At the DFT (PBEsol) level, rhombohedral CdMg<sub>4</sub>SeTe<sub>4</sub> (R-3m, no. 166) shows a density of states within about 0.4 eV of the Fermi energy of 0.136 states/eV per atom.

According to DFT (PBE), hexagonal S<sub>4</sub>TaW (P-6m2, no. 187) has a density of states within about 0.4 eV of the Fermi energy of 0.328 states/eV per atom.

At the r2SCAN meta-GGA level, Ta6CN2 (P312) shows a density of states within about 0.4 eV of the Fermi energy of 0.289 states/eV per atom, a G<sub>VRH</sub> of 162.2 GPa, a Young's modulus E in the Hill approximation of 411.4 GPa and a highest Γ-point phonon frequency of the simulation cell of 682.5 1/cm.

According to DFT (PBEsol), In replacing Ti (In<sub>Ti</sub>) in orthorhombic N<sub>2</sub>ScTi (Pmmn, no. 59) (1-in-8 replacement) has a density of states within about 0.4 eV of the Fermi energy of 0.275 states/eV per atom.

According to r2SCAN meta-GGA, Si substituting for P in Y2PCl3 (P4/mmm) (1 in 4) (remark: doubtful) has a density of states within about 0.4 eV of the Fermi energy of 0.168 states/eV per atom.

At the vdW-DF-C09 level, a neutral vacancy on the Ge sublattice (V<sub>Ge</sub>) in orthorhombic GeSiTa<sub>2</sub> (Imm2, no. 44) (cell size N<sub>atoms</sub> = 32) shows a density of states within about 0.4 eV of the Fermi energy of 0.503 states/eV per atom.

At the DFT (PBEsol) level, tetragonal As<sub>3</sub>PTe<sub>4</sub>Th<sub>4</sub> (I-42m, no. 121) shows a density of states within about 0.4 eV of the Fermi energy of 0.297 states/eV per atom, a G<sub>VRH</sub> of 40.35 GPa, a Young's modulus E in the Hill approximation of 104.5 GPa, a highest Γ-point phonon frequency of the simulation cell of 280.4 1/cm, a VRH Poisson's ratio of 0.296 and a polycrystalline P-wave velocity of 3.938 km/s.

According to DFT (PBE), a neutral Mo-on-W antisite (Mo<sub>W</sub>) in trigonal MoN<sub>2</sub>W (P3m1, no. 156) (36-atom supercell at +1% (0001) epitaxial strain) has a density of states within about 0.4 eV of the Fermi energy of 0.578 states/eV per atom.

According to DFT (PBE), a neutral vacancy on the Ge sublattice (V<sub>Ge</sub>) (3-fold site) in trigonal C<sub>4</sub>Ge<sub>2</sub>Si<sub>5</sub>Sn (P3m1, no. 156) (cell size N<sub>atoms</sub> = 48) has a density of states within about 0.4 eV of the Fermi energy of 0.142 states/eV per atom.

At the DFT (PBEsol) level, a neutral Al-on-Cu antisite (12-fold site) in AlCu (P21/m) (32-atom cell) shows a density of states within about 0.4 eV of the Fermi energy of 0.245 states/eV per atom.

According to SCAN, Pb replacing Hf (Pb<sub>Hf</sub>) (site 1 of 4) in trigonal Hf<sub>4</sub>N<sub>6</sub>NbZr (P3m1, no. 156) (Pb doping level: 25%) has a density of states within about 0.4 eV of the Fermi energy of 0.273 states/eV per atom.

At the DFT (PBE) level, Co substituting for Ni (next to 3 In, 2 Ni and 3 Sb) in Ni3In2Sb2 (Cm) (16.7% Co) shows a density of states within about 0.4 eV of the Fermi energy of 0.554 states/eV per atom.

At the DFT (PBEsol) level, cubic Se<sub>5</sub>Te<sub>3</sub> (Pm-3m, no. 221) shows a density of states within about 0.4 eV of the Fermi energy of 0.545 states/eV per atom and a highest Γ-point phonon frequency of the simulation cell of 185.7 1/cm.

At the r2SCAN meta-GGA level, orthorhombic HfSi<sub>8</sub>Ti<sub>3</sub> (C222, no. 21) shows a density of states within about 0.4 eV of the Fermi energy of 0.308 states/eV per atom.

According to r2SCAN meta-GGA, Nb replacing Ta (Nb<sub>Ta</sub>) in trigonal C<sub>2</sub>SiTa (P3m1, no. 156) (1-in-9 replacement) has a density of states within about 0.4 eV of the Fermi energy of 0.395 states/eV per atom.

At the DFT (PBEsol) level, the (11-20) surface of NiAs-type CrTe (P63/mmc) (10.1 Å film) shows a density of states within about 0.4 eV of the Fermi energy of 0.638 states/eV per atom, an electron spin polarization in an energy window around E<sub>F</sub> of 30.54 % and a largest local magnetic moment (spin contribution) of 3.292 Bohr magnetons.

At the DFT (PBEsol) level, orthorhombic B<sub>2</sub>Sc (Cmmm, no. 65) shows a density of states within about 0.4 eV of the Fermi energy of 0.294 states/eV per atom, a direction-averaged Drude plasma frequency of 5.652 eV and a ρ × λ (directional average) of 9.754 10⁻¹⁶ Ω m².

At the DFT (PBEsol) level, a neutral vacancy on the O sublattice (V<sub>O</sub>) in monoclinic BaO<sub>6</sub>Ta<sub>3</sub> (Cm, no. 8) (cell size N<sub>atoms</sub> = 30) shows a density of states within about 0.4 eV of the Fermi energy of 0.386 states/eV per atom.

At the DFT (PBE) level, a neutral Sr-on-Ba antisite (Sr<sub>Ba</sub>) in tetragonal BaGe<sub>2</sub>O<sub>6</sub>Sr (P4/mmm, no. 123) (cell size N<sub>atoms</sub> = 40) (remark: doubtful) shows a density of states within about 0.4 eV of the Fermi energy of 0.036 states/eV per atom.

According to DFT (PBEsol), a two-dimensional structure of SnTe<sub>5</sub> has a density of states within about 0.4 eV of the Fermi energy of 0.401 states/eV per atom.

According to DFT-LDA, a neutral Al-on-Cu antisite (Al<sub>Cu</sub>) in tetragonal Al<sub>2</sub>CoCu (P4/mmm, no. 123) (cell size N<sub>atoms</sub> = 32) has a density of states within about 0.4 eV of the Fermi energy of 0.449 states/eV per atom, a M<sub>tot</sub> per cell of 0.009 Bohr magnetons and a largest local magnetic moment (spin contribution) of 0.001 Bohr magnetons.

According to r2SCAN meta-GGA, cubic AuNb<sub>3</sub> (Fm-3m, no. 225) has a density of states within about 0.4 eV of the Fermi energy of 0.978 states/eV per atom.

According to GFN1-xTB (tight binding), Hf replacing Ti (Hf<sub>Ti</sub>) in a sheet of Se<sub>2</sub>Ti (Hf doping level: 8.33%) has a density of states within about 0.4 eV of the Fermi energy of 0.951 states/eV per atom.

According to r2SCAN meta-GGA, Fe replacing Co (Fe<sub>Co</sub>) (site 2 of 2) in monoclinic Co<sub>2</sub>LiO<sub>4</sub> (P2/m, no. 10) (Fe doping level: 12.5%) has a density of states within about 0.4 eV of the Fermi energy of 0.321 states/eV per atom, an electron spin polarization in an energy window around E<sub>F</sub> of -71.76 %, a M<sub>tot</sub> per cell of 4.996 Bohr magnetons and a largest local magnetic moment (spin contribution) of 2.271 Bohr magnetons.